- TlTa12S8 (space group C2): r²SCAN G 30 GPa, tensile modulus 76 GPa